Calculated properties

tetragonal ordered Hf0.5Zr0.5N (P4/nmm, #129)
functional: DFT (PBEsol)
D(E) averaged from about 0.4 eV below to about 0.4 eV above E_F: 0.304 states/eV per atom